DFT results

MoZr2HfC4 (C2/m) was studied in PBEsol, where its shortest interatomic distance d_min equals 2.218 Å.

SnSe3 (P21/m) was studied in PBEsol, where its shortest interatomic distance d_min equals 2.235 Å.

Fe3Si4 (C2/m) was studied in PBEsol, where its shortest interatomic distance d_min equals 2.268 Å.

Within r2SCAN, KHO (P21/c) is found to have a shortest interatomic distance d_min of 0.973 Å.

Ni5As (C2/m) was studied in r2SCAN, where its shortest interatomic distance d_min equals 2.279 Å.

HgCd4S4Te (Cm) was studied in HSE06, where its shortest interatomic distance d_min equals 2.545 Å.

K2PbSSe (P21/m) was studied in HSE06, where its shortest interatomic distance d_min equals 2.561 Å.

GaPd6Ca2 (C2/m) was studied in r2SCAN, where its shortest interatomic distance d_min equals 2.456 Å.

Rb2Se5 (C2/m) was studied in HSE06, where its shortest interatomic distance d_min equals 2.348 Å.

Within r2SCAN, Pb3SnS4 (C2/m) is found to have a shortest interatomic distance d_min of 2.926 Å.

RbHS (P21/m) was studied in HSE06, where its shortest interatomic distance d_min equals 1.344 Å.

Within HSE06, Bi2Sr2O2S3 (C2/m) is found to have a shortest interatomic distance d_min of 2.057 Å.

Within r2SCAN, Sn4Rh3 (C2/m) is found to have a shortest interatomic distance d_min of 2.650 Å.

Within r2SCAN, Hf2NiGeSi (C2/m) is found to have a shortest interatomic distance d_min of 2.254 Å.

Ni2CoNaO6 (C2/m) was studied in r2SCAN, where its shortest interatomic distance d_min equals 1.862 Å.

Within r2SCAN, Ag6Pt5 (C2/m) is found to have a shortest interatomic distance d_min of 2.718 Å.

Rh3Ni2CuAl6 (C2/m) was studied in r2SCAN, where its shortest interatomic distance d_min equals 2.523 Å.

Within r2SCAN, NiBa2B2O6 (C2/m) is found to have a shortest interatomic distance d_min of 1.386 Å.

Cd3O2S (Cc) was studied in HSE06, where its shortest interatomic distance d_min equals 2.187 Å.

Within PBEsol, RuCo2Ni3Al6 (P2/m) is found to have a shortest interatomic distance d_min of 2.454 Å.

the TaTi2(10-11) surface (P6/mmm) (11.3 Å film) was studied in r2SCAN (remark: doubtful: the cells may differ in a second way, such as a distortion that only some of them made, so their differences needn't come from the stated change), where its shortest interatomic distance d_min equals 2.661 Å.

FeTlSe2 (C2/m) was studied in r2SCAN (remark: not the ground state; doubtful), where its shortest interatomic distance d_min equals 2.239 Å.

Sn6In5 (C2/m) was studied in PBEsol, where its shortest interatomic distance d_min equals 3.049 Å.

FeSeO (P21/c) was studied in PBEsol, where its shortest interatomic distance d_min equals 1.970 Å.